Crystal  Symmetry  System  Functional  Remark  Result
zinc blende indium phosphide  F-43m, No. 216  In-site Mo, in its lowest form at each charge  HSE06  the spin is unsure  principal value of the isotropic elastic dipole tensor, P, for q = 0 (positive = expansive) -4.4 eV
an As vacancy near the interface of Al2O3 on In0.5Ga0.5As(110)  -  5.0 Å into the In0.5Ga0.5As from interface 1, the upper (110) face of In0.5Ga0.5As against Al2O3, at a site bonded to 2 Ga + 2 In  HSE06  one site in one model; one charge is only metastable; includes a wider rearrangement of the stack; not converged with the cell's size; this method missed its lab check  E_t − E_v (-1/-2), In0.5Ga0.5As 1.08 eV; distance below the In0.5Ga0.5As CBM of the Fermi level at which charge states -1 and -2 have equal formation energy -0.56 eV; -1/-2 trap level above the valence band edge of amorphous Al2O3 5.14 eV; CTL (-1/-2) depth below the a-Al2O3 CBM 0.30 eV; E_t − E_v (-1/-3), In0.5Ga0.5As 0.98 eV; distance below the In0.5Ga0.5As CBM of the Fermi level at which charge states -1 and -3 have equal formation energy -0.46 eV
tetragonal Os2Al3  I4/mmm, No. 139  substrate-free layer, 1.27 nm thick, parallel to the (101) plane, 21 atomic layers, both faces Al-terminated and cut 0.59 Å above the next Al layer, 300 K, current along [010]  PBEsol on rescaled r2SCAN geometries  not checked against measurements; functionals differ widely on its moments  G_ball/W 9.58 G₀/nm; ballistic Landauer conductance per cross-sectional area G/A 0.583 ×10¹⁵ S/m²; ratio of ballistic conductance per cross-sectional area to that of the bulk 1.05; electrical conductivity normalized to the bulk value for the same constant relaxation time 0.717; majority-spin ballistic conductance fraction G_maj/(G_maj + G_min) 47 %
AlHCl adsorbed on Al-terminated Ni2Al3(10-11)  -  -  r2SCAN+rVV10//rev-vdW-DF2  the same calculation in rev-vdW-DF2 missed its lab check  reaction energy for formation from Al(s) and HCl(g) -2.13 eV